Computed values

| compound | case | functional | remark | result |
|---|---|---|---|---|
| Si-C bond-breaking step in wet etching of low-k OSG (modeled by the Si(OSiH₃)₂(OH)-CH₃ cluster) by HF plus H₃O⁺ in water | 3 further explicit waters, etchant at 1 mol/L, its parts already together, associative path | ωB97M-V/SMD//B3LYP-D4 | this method missed its lab check; the change with temperature is unreliable | Gibbs free energy barrier at 80 °C (largest rise from the reactants or any preceding minimum) 175.3 kJ mol⁻¹; common logarithm of the transition-state theory (TST) rate per bond per second with 1 molar pre-associated etchant at 80 °C -13.1 |
| the aqueous cleavage of the Ge-F bond of Ge(OH)3-F by F⁻ | 3 further explicit waters, etchant at 1 mol/L, associative path | ωB97M-V/SMD//B3LYP-D4 | this method missed its lab check; the change with temperature is unreliable | Gibbs free energy barrier at 80 °C (largest rise from the reactants or any preceding minimum) 37.3 kJ mol⁻¹; log10(k_Eyring/s⁻¹) per bond at 80 °C with 1 mol/L etchant 7.3 |
| the aqueous oxidation of the Si-Si bond of SiF3-Si(SiH3)(GeH3)2 (a cluster model of SiGe) by H2O2 | 3 further explicit waters, etchant at 1 mol/L, multistep oxidation | ωB97M-V/SMD//B3LYP-D4 | this method missed its lab check; the change with temperature is unreliable | Gibbs free energy barrier at 80 °C (largest rise from the reactants or any preceding minimum) 76.6 kJ mol⁻¹; log10(k_Eyring/s⁻¹) per bond at 80 °C with 1 mol/L etchant 1.5 |
| wet-etch step in which aqueous F⁻ breaks the Si-Br bond of Si(SiH₃)₃-Br (a model cluster for silicon previously etched with a halogen) | no further explicit waters, etchant at 1 mol/L, direct path with no adduct | ωB97M-V/SMD//B3LYP-D4 | this method missed its lab check; the change with temperature is unreliable; rough, as its top isn't a saddle; with so few waters the barrier may be far off | Gibbs free energy barrier at 80 °C (largest rise from the reactants or any preceding minimum) 23.8 kJ mol⁻¹; log10(k_Eyring/s⁻¹) per bond at 80 °C with 1 mol/L etchant 9.3 |